First-principles data

Q: What does r2SCAN give for SrIrSi [Cmce]?
A: The ρλ figure of merit along the worst transport axis is 292 ×10⁻¹⁶ Ω m².

Q: What does r2SCAN give for Ba2 Ge4 Pt1 Zn3 [P-4m2, #115]?
A: The ρλ figure of merit along the worst transport axis is 54.3 ×10⁻¹⁶ Ω m².

Q: What does r2SCAN+rVV10 give for Se4 Y3 [C2/m, #12]?
A: The ρλ figure of merit along the worst transport axis is 39.2 ×10⁻¹⁶ Ω m².

Task: estimate the r2SCAN result for NaMgZnF6 [P42nm].
Answer: ρλ figure of merit along the worst transport axis 111 ×10⁻¹⁶ Ω m² and transport spin polarization -100 %

Q: What does r2SCAN+rVV10 give for Co1 Nb3 Te8 [P-6m2, #187]?
A: The ρλ figure of merit along the worst transport axis is 365 ×10⁻¹⁶ Ω m² and the transport spin polarization is -1 %.

Task: estimate the r2SCAN result for Ti6 Zn7 [R-3m, #166].
Answer: ρλ figure of merit along the worst transport axis 54.2 ×10⁻¹⁶ Ω m²

Q: What does r2SCAN+rVV10 give for Ni2 Pd1 Te6 [P-31m, #162]?
A: The ρλ figure of merit along the worst transport axis is 17.5 ×10⁻¹⁶ Ω m².

Q: What does r2SCAN give for CeRh6Ge4 [P-6m2]?
A: The ρλ figure of merit along the worst transport axis is 32.9 ×10⁻¹⁶ Ω m².